Calculated properties

the reaction Al(N(CH3)2)2(CH3)* → Al(N(CH3)2)2* + CH3* on Al-terminated γ-TiAl(110) was studied in rev-vdW-DF2 (remark: this method missed its lab check; the saddle has no imaginary mode on a rigid slab), where its reaction barrier measured from the adsorbed reactant equals 0.74 eV and its energy of the activated complex relative to the reactant in the gas phase equals -1.91 eV. Within RPBE//rev-vdW-DF2, the reaction Hhfac* → hfac* + H* on Al-terminated θ-CuAl2(001) (Hhfac: hexafluoroacetylacetone (enol), hfac: hexafluoroacetylacetonate) is found to have a reaction barrier measured from the adsorbed reactant of 0.67 eV and an energy of the activated complex relative to the reactant in the gas phase of -0.72 eV. splitting of chemisorbed CH₃CCH into adsorbed CH₂CCH and a hydrogen adatom on Al-terminated RuAl(100) was studied in RPBE//rev-vdW-DF2 (remark: the program warned about an electronic state), where its reaction barrier measured from the adsorbed reactant equals 1.79 eV. Within optB88-vdW//rev-vdW-DF2, the decomposition of chemisorbed or physisorbed CH₃CCHCCH to surface-bound CH₂CCHCCH and H on Al/Co-terminated CoAl(110) (remark: the same calculation in rev-vdW-DF2 missed its lab check) is found to have a reaction barrier measured from the adsorbed reactant of 0.86 eV. the reaction CCHCH2CCCH2CH2CO* → CCHCHCCCH2CH2CO* + H* on Ru(0001) was studied in RPBE//rev-vdW-DF2, where its reaction barrier measured from the adsorbed reactant equals 0.69 eV. the reaction O2* → 2 O* on Mo/Si-terminated tetragonal MoSi2(110) was studied in optB88-vdW//rev-vdW-DF2 (remark: the same calculation in rev-vdW-DF2 missed its lab check; it probably has a faster way to split; the saddle is mainly another motion than the bond's breaking), where its reaction barrier measured from the adsorbed reactant equals 0.12 eV and its energy of the activated complex relative to the reactant in the gas phase equals -2.76 eV. Within optB88-vdW//rev-vdW-DF2, the elementary step Al(N(CH₃)₂)I2* → I* + Al(N(CH₃)₂)I* on the Al termination of Al₃Ti(110) (remark: the same calculation in rev-vdW-DF2 missed its lab check) is found to have a reaction barrier measured from the adsorbed reactant of 0.07 eV and an energy of the activated complex relative to the reactant in the gas phase of -2.63 eV. the decomposition of surface-bound CH₂CH to surface-bound CH₂ and CH on silicon-terminated Mo₅Si₃(110) was studied in RPBE//rev-vdW-DF2, where its reaction barrier measured from the adsorbed reactant equals 0.97 eV. Within RPBE//rev-vdW-DF2, dissociation of adsorbed cyclo[CH(SiH₂)CHCHCHCH] into adsorbed Cp and adsorbed SiH₂ on Ru/Si-terminated CsCl-type RuSi(110) is found to have a reaction barrier measured from the adsorbed reactant of 0.72 eV. splitting of chemisorbed AlH(CH₃)Br into adsorbed Al(CH₃)Br and a hydrogen adatom on Al-terminated Al₃Ta(110) was studied in optB88-vdW//rev-vdW-DF2 (remark: the same calculation in rev-vdW-DF2 missed its lab check; the top lies below the separated reactants or products), where its reaction barrier measured from the adsorbed reactant equals 0.48 eV and its energy of the activated complex relative to the reactant in the gas phase equals -1.54 eV. the reaction SiH3SiH2SiH2* → SiH2SiH2* + SiH3* on Si-terminated NiSi2(111) was studied in RPBE//rev-vdW-DF2, where its reaction barrier measured from the adsorbed reactant equals 1.03 eV. Within RPBE//rev-vdW-DF2, the SiH₄(a) → SiH₃(a) + H(a) step on the C49-TiSi₂(021) slab terminated by Si (bulk cell with a < c < b) (remark: the reactant is unbound in this method, so this means little) is found to have a reaction barrier measured from the adsorbed reactant of 0.13 eV.